formula  symmetry  system  theory  computed E_g [eV]
intermetallic Sr₅Ca(010) surface  Pmmn  18.7 Å thick layer  HISS  0.00